Computed values

PBEsol on r²SCAN geometries predicts that migration of the Li$_\text{Ti}$–V$_\text{Ti}$ pair in CNTi$_2$ in I4$_1$/amd (an ordered alloy) (remark: not checked against measurements; activation energies built on it missed their lab check) has a migration barrier (in all three dimensions) of 3.89 eV and a top of the highest hop in which the guest moves (above the lowest guest-vacancy pair) of 1.84 eV.

ωB97X-D3(BJ) gives the gas-phase ligand exchange SiH2ClCH3 + AlH3 → SiH3Cl + AlH2(CH3) a reaction entropy at 298 K and 1 bar of 16.2 J/(mol K) and a zero-point contribution to the reaction enthalpy of 0.8 kJ/mol.

RPBE//rev-vdW-DF2 predicts that the elementary step HCN* → CH* + N* on the Al/Cu-terminated η2-CuAl(001) surface, with cell axes ordered b < c < a (remark: not checked against measurements) has a reaction energy (each species adsorbed separately) of 0.15 eV.

ωB97M-V/SMD//B3LYP-D4 gives the aqueous cleavage of the Si-N bond of Si(NHSiH3)2(NH2)-NH2 (a cluster model of silicon nitride) by H3PO4 (3 further explicit waters, etchant at 1 mol/L, associative path) (remark: this method missed its lab check; no saddle was found, so a constrained structure stands in for it) an electronic energy of the first transition state relative to the separated reactants (Si-O forms) of -69.5 kJ/mol.

rev-vdW-DF2 gives the reaction WO2Cl2* → WOCl2* + O* on Si-terminated tetragonal WSi2(112) precovered with 14.5 Si per nm² (1.24 nm² cell) (remark: this method missed its lab check on clean surfaces' barriers; the saddle has no imaginary mode on a rigid slab; the search may have missed a lower arrangement of the layer; the saddle is mainly another motion than the bond's breaking) an energy of the transition state relative to the gas-phase reactant of -1.46 eV and an energy of the transition state less that on the clean surface, both relative to the gas of 0.39 eV.

DD-r²SCAN + one-dimensional multiphonon theory with HSE06 coupling gives the (Hf$_\text{Ga}$–V$_\text{Ga}$) defect complex in β-Ga$_2$O$_3$ (on the Ga site with 4 O neighbours at a mean 1.84 Å and the Ga site with 4 O neighbours at a mean 1.84 Å, net spin 1 μB at charge -1 and 0 μB at charge -2, in a metastable form at charge -2) (remark: it has rearranged away from the named sites; one charge is never the lowest (negative U); the host also self-traps holes; from an extrapolated curve; other routes probably dominate; such values missed their lab check badly, and real capture can be far faster) a direct multiphonon capture cross-section at 300 K (hole capture at charge -2) of 7.2e-19 cm².

PBEsol ΔSCF on r²SCAN+rVV10 geometries predicts that a Si atom (bonded to 2 Cl, and to O of the surface) of intact adsorbed SiCl2 on (0001) face of low quartz (α-SiO$_2$), terminated by geminal silanols at 9.7 per nm² (coverage 0.70 per nm²) (remark: its lab check passed, but had no case like this) has a core-level Si 2p3/2 binding energy (from the vacuum level of the adsorbate-free surface, calibrated to one measured line) of 107.62 eV and a core-level Si 2p3/2 binding-energy shift (relative to the substrate's own line) of -0.82 eV.

DD-r²SCAN predicts that C on La's site in hexagonal La2O3 in P-3m1 (net spin 1 μB at charge +2 and 0 μB at charge +1) (remark: the same atoms are lower as another defect; the host itself traps this carrier about as well) has a transition level above valence band (+2/+1) of 1.09 eV and a transition level below conduction band (+2/+1) of 4.94 eV.

r²SCAN+rVV10 predicts that the ligand transfer Cl* + Zn(CH3)2 → CH3* + ZnCl(CH3), which hands CH3 to a top Cu atom (originally bonded to 3 Cl) on CuCl (110) (1.60 nm² cell) (remark: this method missed its lab check on barriers; a lower path may exist; the product has a lower form; the whole slab distorted, so it may not be the real surface) has an overall barrier (largest rise from any state to a later one, desorption included) of 1.75 eV.

ωB97M-V//ωB97X-D3(BJ) gives the gas-phase dissociation W(CO)4(PMe3)⁺ → W(CO)4⁺ + PMe3 (remark: not checked against measurements; far from the other functionals) a dissociation energy at 0 K of 3.02 eV.

r²SCAN with HSE06 band edges predicts that interstitial Cl in YAG (Y3Al5O12) in Ia-3d (remark: a lower state may be missing; the host's gap may be too narrow; the carriers probably lie mostly on the host's atoms; the guest may have taken a host atom's site) has a transition level above valence band (+1/0) of 2.46 eV, a transition level below conduction band (+1/0) of 3.79 eV, a transition level above valence band (0/-1) of 3.35 eV and a transition level below conduction band (0/-1) of 2.90 eV.

r²SCAN ΔSCF on HSE06 geometries gives an O atom (bonded to 2 Si at 1.61 to 1.63 Å with an angle of 152°; 3.2 Å from the defect's centre; 0.4 Å into the amorphous SiO2 from the interface) at a regular Si-Si bond with added H (charge +1; 0.1 Å into the Si from the interface) in a stack of SiO$_2$-covered Si(001) (remark: atoms' shifts narrowly missed their lab check; one small model of the interface; the passivant doesn't stay bonded at the defect; the named bond stays whole, and another breaks) a core-level O 1s binding-energy shift (relative to the mean line inside the amorphous SiO2 without the defect) of -0.28 eV.